Computed values

We ran r2SCAN+rVV10 on O6S2Zr (space group P-3m1, No. 164) and found that its theoretical band gap is 4.1 eV.